a-InGaZnO4, Zn atom (bonded to 4 O; 3.47 Å from the defect) at an O vacancy (charge 0; the missing O was bonded to 2 Ga and 2 Zn; nearest metals Ga at 1.4 Å, Zn at 1.6 Å, Zn at 2.3 Å, Ga at 2.4 Å and Zn at 3.5 Å) by HSE06 on r2SCAN geometries (remark: such values missed their lab check; a learned potential made the glass) → QCC C_Q for Zn-67 -18.4 MHz
a-In-Zn-O (cation ratio In:Zn = 1:3), Zn atom (bonded to 4 O; 2.95 Å from the defect) at interstitial H (charge -1; as a hydroxyl; nearest metals Zn at 2.6 Å, In at 2.7 Å, In at 2.8 Å, Zn at 2.9 Å and Zn at 2.9 Å) by r2SCAN meta-GGA (remark: such values missed their lab check; a learned potential made the glass; it may ionize in a larger cell; metals trap two of the electrons, and in HSE06 such forms are almost never as stable as charge +1) → QCC C_Q for Zn-67 -27.9 MHz, η (EFG) 0.35
amorphous multicomponent oxide with In, Ga and Zn cations in a mole ratio of 3:1:2, Zn atom (bonded to 4 O at 1.99 to 2.06 Å), melt-quench model no. 5, without defects by r2SCAN with semicore states (remark: such values missed their lab check; a learned potential made the glass; the sign means little, as η is near 1) → QCC C_Q for Zn-67 17.5 MHz
amorphous multicomponent oxide with In, Ga and Zn cations in a mole ratio of 1:3:6, Zn atom (bonded to 4 O; 3.01 Å from the defect) at interstitial H (charge +1; as a hydroxyl; nearest metals Zn at 2.4 Å, Ga at 2.5 Å, Zn at 2.6 Å, Zn at 2.8 Å and Zn at 2.9 Å) by LAK on r2SCAN geometries (remark: such values missed their lab check; a learned potential made the glass) → QCC C_Q for Zn-67 13.6 MHz
amorphous multicomponent oxide with In, Ga and Zn cations in a mole ratio of 1:1:2, Zn atom (bonded to 5 O; 2.00 Å from the defect) at an O vacancy holding one H (charge -1; as H on metal; the missing O was bonded to 2 In and 2 Zn; nearest metals In at 1.7 Å, Zn at 1.9 Å, Zn at 2.0 Å, Zn at 2.6 Å and Zn at 3.3 Å) by HSE06 on r2SCAN geometries (remark: such values missed their lab check; a learned potential made the glass; it may ionize in a larger cell; metals trap two of the electrons, and in HSE06 such forms are almost never as stable as charge +1; includes a lasting rearrangement of the glass) → QCC C_Q for Zn-67 -15.2 MHz
amorphous In-Ga-Zn oxide (In:Ga:Zn = 5:1:6), Zn atom (bonded to 4 O; 3.40 Å from the defect) at interstitial H (charge -1; as H on metal; nearest metals Ga at 1.6 Å, Ga at 2.4 Å, Zn at 2.4 Å, Zn at 2.9 Å and In at 3.2 Å) by LAK on r2SCAN geometries (remark: such values missed their lab check; a learned potential made the glass; usually not the lowest form at this charge) → QCC C_Q for Zn-67 12.5 MHz
amorphous In-Ga-Zn oxide (In:Ga:Zn = 2:1:2), Zn atom (bonded to 5 O at 2.00 to 2.33 Å), defect-free, quenched sample 4 by LAK on r2SCAN geometries (remark: such values missed their lab check; a learned potential made the glass) → QCC C_Q for Zn-67 -19.1 MHz